Calculated properties

compound & case & method & remark & ¹¹⁵In quadrupole coupling C_Q (eQV_zz/h) [MHz] & asymmetry η$_Q$ of the quadrupole coupling tensor \\
\hline
amorphous InGaZnO$_4$ with a low mass density of 4.75 g cm⁻³ & In atom (with a share of the trapped electrons; neighbours O at 2.11 and 2.21 Å; nearest metal Zn at 2.66 Å; 2.28 Å from the defect) at an O vacancy holding one H (charge -1; as H on metal; the missing O was bonded to 2 In and 1 Zn; nearest metals Zn at 1.8 Å, In at 2.3 Å, In at 2.3 Å, Ga at 3.2 Å and Ga at 3.7 Å) & LAK on r2SCAN geometries & such values missed their lab check, which had only other elements; a learned potential made the glass; metals trap two of the electrons, and in HSE06 such forms are almost never as stable as charge +1 & 385 & 0.58 \\